Simulation summary

DyTl (No. 221); RPA on RPBE's orbitals, for r²SCAN's lowest face; E_surf (RPA) 1.04 J m-2
(10-11)-oriented Mg2RuZn3 surface (No. 166); r²SCAN; surface energy σ 1.32 J m-2